First-principles data

reduced-density amorphous InGaZnO4 (ρ = 5.53 g cm⁻³), O atom (bonded to 1 Ga and 3 Zn; 2.91 Å from the defect) at an O vacancy holding one H (charge +1; as H on metal; the missing O was bonded to 1 In and 2 Zn; nearest metals Zn at 1.5 Å, Zn at 1.6 Å, In at 2.5 Å, Ga at 2.9 Å and Zn at 3.4 Å)
functional: LAK on r2SCAN geometries
remark: such values missed their lab check; a learned potential made the glass
quadrupole coupling C_Q of ¹⁷O: 1.45 MHz

clean (110) facet of W, inhibitor layer of trichloro(propyl)silane (bound by Si(nPr)Cl3 → SiC3H7* + 3 Cl*), cell footprint 1.48 nm²
functional: r2SCAN+rVV10
remark: this method missed its lab check on layers' densities and losses
reaction energy per added molecule (from 0 to 0.7 per nm²): -5.49 eV
reaction energy per added molecule (from 0.7 to 1.3 per nm²): -5.22 eV
reaction energy per added molecule (from 1.3 to 2 per nm²): -3.80 eV

monoclinic Ga2O3 (β phase, C2/m) with a substitutional Ge density of 9.5×10²⁰/cm³ (2.5% of the Ga lattice sites), charge-neutral periodic doping, site bonded to 4 oxygen atoms, cell fixed to the undoped r2SCAN lattice, dopant site symmetry m, no spin-orbit interaction
functional: LAK on r2SCAN geometries
remark: not checked against measurements; another form is close in energy, and other methods may prefer it
dopant scattering potential for electrons (rms matrix element times cell volume, between states 0.67 Å⁻¹ apart and 1.19 eV from the band edge): 80 eV Å³

dissociation of adsorbed AlH2 into adsorbed AlH and H on Rh(111)
functional: harmonic transition-state theory on r2SCAN+rVV10//rev-vdW-DF2
remark: the same calculation in rev-vdW-DF2 missed its lab check on barriers; the slab's lower magnetic state isn't used
log10 of the backward rate constant in s⁻¹ (300 °C, per site at unit coverages): 12.8